{"formula": "TaAl3Ga2PbO11", "sg": "P63mc", "xc": "r²SCAN", "shear modulus G [GPa]": 72, "modulus of elasticity in tension [GPa]": 189}
{"formula": "Zn2Pd4As", "sg": "P4/mmm", "xc": "r²SCAN", "shear modulus G [GPa]": 42, "modulus of elasticity in tension [GPa]": 115}
{"formula": "Re3W4CN2", "sg": "P-6m2", "xc": "r²SCAN", "shear modulus G [GPa]": 178, "modulus of elasticity in tension [GPa]": 462}
{"formula": "Na2Pt2Ge", "sg": "Immm", "xc": "r²SCAN", "shear modulus G [GPa]": 30, "modulus of elasticity in tension [GPa]": 78}
{"formula": "CuTi3Zr2LuTe2", "sg": "Amm2", "xc": "r²SCAN+rVV10", "shear modulus G [GPa]": 53, "modulus of elasticity in tension [GPa]": 133}
{"formula": "SiO2", "sg": "C2/c", "xc": "r²SCAN", "shear modulus G [GPa]": 68, "modulus of elasticity in tension [GPa]": 175, "expt.": "SiO2 (amorphous, fused quartz): shear modulus = 31.2 GPa (298 K), Young's modulus = 73 GPa"}
{"formula": "Bi2Sr2O5", "sg": "P21/m", "xc": "r²SCAN", "shear modulus G [GPa]": 28, "modulus of elasticity in tension [GPa]": 71}
{"formula": "Hf2Y2N3", "sg": "C2/m", "xc": "r²SCAN", "shear modulus G [GPa]": 114, "modulus of elasticity in tension [GPa]": 278}